## HgInF5 [Cmcm]
DFT (r2SCAN) results
electron effective mass m*: 0.44 mₑ

## KRhSe₂ [R3̄m]
DD-RSH-CAM results
calculated minimum direct band gap: 2.032 eV